Task: estimate the r2SCAN+rVV10 result for a vacuum-separated HfO$_2$ (100) slab containing 8 cation planes and constructed from the cubic structure (space group Fm-3m) (bare, held to its symmetry) (remark: not checked against measurements; keeps its phase only while its symmetry is held; the k-mesh can miss a band edge).
Answer: electron affinity (from the bulk band edge, mean of both faces) 3.87 eV

Task: estimate the r2SCAN+rVV10 result for a free-standing (100) film of 6 cation layers cut from rutile (P42/mnm) TiO2 (2×2 cell, with 3 HF taken up on each face per 54 Å² cell) (remark: not checked against measurements; sensitive to the arrangement of H; the k-mesh can miss a band edge).
Answer: electron affinity (from the bulk band edge, mean of both faces) 5.42 eV

Task: estimate the HSE06 on r2SCAN+rVV10 geometries result for an unsupported (101) nanosheet comprising 4 cationic layers of orthorhombic Pca21-ZrO$_2$ (polar axis c, bare) (remark: not checked against measurements; the k-mesh can miss a band edge).
Answer: electron affinity (from the bulk band edge, polarization's positive face) 1.01 eV and electron affinity (from the bulk band edge, polarization's negative face) 2.06 eV

Q: What does one-shot HSE06 on r2SCAN+rVV10 orbitals and geometries give for a free-standing (011) film of 5 cation layers cut from antipolar orthorhombic (Pbca) Hf0.5Zr0.5O2 (indexed on a 10.0 × 5.2 × 5.1 Å cell, Hf and Zr in alternate planes, bare) (remark: not checked against measurements; it may have no barrier to the lower form; only metastable; the k-mesh can miss a band edge)?
A: The electron affinity (from the bulk band edge, face with the higher vacuum level) is 2.18 eV and the electron affinity (from the bulk band edge, face with the lower vacuum level) is 1.61 eV.